Computed values

orthorhombic ZrSnS₃Se in Imm2, No. 44, Ga-for-Sn substitution (Ga_{Sn}), site fraction 1/4; DFT (LDA) (remark: doubtful: it includes the strain energy of another functional's geometry); substitution energy: 0.13 eV
Y2Sb in P4/nmm, (100) surface, 8.8 Å film; DFT (r2SCAN); density of states within about 0.2 eV of the Fermi level: 1.104 states/eV per atom
MnIr2Al3 in P4/mmm, (101) surface, 11.2 Å film; DFT (r2SCAN); surface energy: 2.41 J/m2
Y6C2N in C2/m, (010) surface, 7.1 Å film; DFT (r2SCAN); surface energy: 1.37 J/m2
triclinic Ni₂AlSiGe₂ in P1, No. 1; DFT-PBEsol; density of states within about 0.4 eV of the Fermi level: 0.249 states/eV per atom; energy of mixing from Ni2AlGe3 and Ni2AlSi3 in the C2221 structure: 9.893 meV/atom
rhombohedral La₂PtAl in R3m, No. 160, (11-20) surface plane, 6.8 Å thin film; HSE12 (remark: doubtful: it includes the strain energy of another functional's geometry); surface energy: 1.10 J/m2
monoclinic In₂Ga₄As₅Sb in Pm, No. 6, neutral missing In atom (V_{In}) (next to 4 As), supercell size: 24 atoms, reference: pure elements; vdW-DF-cx (remark: doubtful: it includes the strain energy of another functional's geometry); formation energy: 2.40 eV
triclinic InAl₂As₃ in P1, No. 1, neutral missing As atom (V_{As}) (site 4 of 6), supercell size: 24 atoms, reference: pure elements; hybrid DFT (HSE06) (remark: doubtful: it includes the strain energy of another functional's geometry); formation energy: 3.05 eV
orthorhombic AgCu in Cmmm, No. 65; PET-MAD-S 1.6 (machine-learned potential); formation energy: 0.09 eV/atom
LaYAg2 in P4/mmm; DFT-PBEsol; volume: 24.6 Å³/atom
rhombohedral Ca₂SnBiO₆ in R3, No. 146, neutral Ca self-interstitial (Caᵢ), 30-site supercell; hybrid DFT (HSE06) (remark: doubtful: the average over energy may be far from the value at the Fermi level itself, and can even change the other way); density of states within about 0.4 eV of the Fermi level: 0.086 states/eV per atom
orthorhombic Mg₂ZnO₃ in Cmc2₁, No. 36, (110) surface plane, 9.8 Å thin film; PBEsol+D3(BJ) (remark: doubtful: it includes the strain energy of another functional's geometry); surface energy: 1.57 J/m2
monoclinic ordered Sn₀.₃Ge₀.₁Si₀.₆ in Cm, No. 8; hybrid DFT (HSE06); calculated widest gap near the Fermi level: 0.407 eV; calculated gap between filled and empty levels: 0.407 eV
tetragonal Mn₂B in I4/mcm, No. 140, P-for-B substitution (P_{B}), site fraction 1/8; DFT (LDA) (remark: doubtful: it includes the strain energy of another functional's geometry); substitution energy: 0.51 eV
cubic MgZrPdAg in F-43m, No. 216, neutral Mg-on-Zr antisite defect (Mg_{Zr}), 32-site supercell; r2SCAN+D3(BJ); density of states within about 0.4 eV of the Fermi level: 0.589 states/eV per atom
tetragonal ScCo₄Al₈ in I4/mmm, No. 139, neutral Co-on-Al antisite defect (Co_{Al}) (next to 6 Al and 4 Co), 26-site supercell; hybrid DFT (HSE06); density of states within about 0.4 eV of the Fermi level: 0.407 states/eV per atom